r²SCAN+rVV10 gives the etch step (*O)2SiF2 + HF(g) + NH3(g) → (*O)SiF3 + *OH + NH3(g) (HF breaking the Si-O back bond, with NH3 as the proton's relay; once the site has reacted with 1 HF) on (101)-oriented SiO2 in the alpha-cristobalite phase with 4.9 surface F atoms per nm² (1.63 nm² cell) (remark: this method missed its lab check on barriers; a barrierless path may exist; a higher saddle may lie on the way; the saddle covers only a later part of the step; the saddle covers only part of the step) a backward barrier from the surface-bound products of 0.10 eV.
HSE06 on r²SCAN geometries gives a Zn atom (bonded to 4 O; 2.10 Å from the defect) at an O vacancy (charge +2; the missing O was bonded to 2 In and 2 Zn; nearest metals Zn at 2.1 Å, In at 2.3 Å, In at 2.3 Å, Zn at 2.4 Å and Zn at 3.5 Å) in amorphous In-Ga-Zn-O (In:Ga:Zn = 2:1:3) (remark: such values missed their lab check; a learned potential made the glass) a ⁶⁷Zn C_Q of 26.8 MHz.
HSE06 ΔSCF on r²SCAN geometries predicts that amorphous Ga-Zn oxide (Ga:Zn = 1:2) (defect-free, quenched sample 7) (remark: such values missed their lab check; a learned potential made the glass) has a Δ[EB(O 1s) − EB(Ga 2p)] (mean binding energies, relative to crystalline β-Ga2O3) of -0.23 eV and a change in the site-averaged binding-energy spacing ΔEB(O 1s − Zn 2p) on going from crystalline ZnO to the sample of -0.30 eV.
B2GP-PLYP-D3(BJ)//ωB97X-D3(BJ) predicts that the gas-phase dissociative ionization e⁻ + Sb(tBu)Cl2 → Sb(tBu)Cl⁺ + Cl + 2 e⁻ (remark: not checked against measurements) has a 0 K thermochemical threshold energy of 11.08 eV.